DFT results

Q: What does rev-vdW-DF2 give for the band of the skeletal bend at CH bonded to two C and Hf (mixed with the skeletal bend at C bonded to three C and Hf; Hf-C stretch of CH bonded to two C and Hf; the 3rd highest in wavenumber of 3 such; one mode per cell) at the reacting site after the step O-H* + Hf(MeCp)2Me(OMe) → O-Hf(MeCp)Me(OMe)* + MeCpH on α-cristobalite SiO2(101) surface with 4.9 single silanol groups per nm² (cell area 1.6 nm²) (remark: not checked against measurements; the product may have lower forms)?
A: The infrared band strength per cell for out-of-plane polarisation is 3.1 km/mol.